Computed values

triclinic HfTa₁₅O₃₅ (space group P1) was studied in r2SCAN, where its ρ equals 8.74 g/cm³, its energy above the lowest-energy combination of other phases equals 76 meV atom⁻¹, its atomization energy per atom equals 7.37 eV atom⁻¹ and its N(EF) equals 0.11 per eV per atom.
Within r2SCAN, orthorhombic dipotassium oxide (space group Pnma) is found to have a ρ of 2.64 g/cm³, an energy above the lowest-energy combination of other phases of 28 meV atom⁻¹ and an atomization energy per atom of 2.65 eV atom⁻¹. In experiments on K2O (Fm-3m), the cohesive energy is 2.72 eV per atom (heats of formation). In experiments on K2O (cubic, Fm-3m), the density is 2.32 g/cm³ (293 K, listed as specific gravity).
monoclinic CaLuC₄ (space group C2/m) was studied in r2SCAN, where its ρ equals 5.21 g/cm³, its atomization energy per atom equals 6.38 eV atom⁻¹ and its N(EF) equals 0.15 per eV per atom.
tetragonal LaRu₂As₂ (space group I4/mmm) was studied in r2SCAN, where its ρ equals 8.55 g/cm³, its energy above the lowest-energy combination of other phases equals 8 meV atom⁻¹, its atomization energy per atom equals 5.32 eV atom⁻¹ and its N(EF) equals 0.47 per eV per atom.
Within r2SCAN, hexagonal ThMn₂Fe₃ (space group P6mm) is found to have a ρ of 8.83 g/cm³, an energy above the lowest-energy combination of other phases of 75 meV atom⁻¹, an atomization energy per atom of 4.34 eV atom⁻¹ and a N(EF) of 0.95 per eV per atom.
rhombohedral TlYS₂ (space group R3̄m) was studied in r²SCAN+rVV10, where its ρ equals 5.76 g/cm³, its energy above the lowest-energy combination of other phases equals -38 meV atom⁻¹ and its atomization energy per atom equals 4.95 eV atom⁻¹.
marcasite-type ruthenium diantimonide was studied in r2SCAN, where its ρ equals 8.87 g/cm³, its energy above the lowest-energy combination of other phases equals -139 meV atom⁻¹ and its atomization energy per atom equals 4.08 eV atom⁻¹. In experiments on it, the density is 9.063 g/cm³ (loellingite, 298 K).
GaSnO(BO3) (space group P1) was studied in r²SCAN+rVV10, where its ρ equals 4.49 g/cm³, its energy above the lowest-energy combination of other phases equals 149 meV atom⁻¹ and its atomization energy per atom equals 5.45 eV atom⁻¹.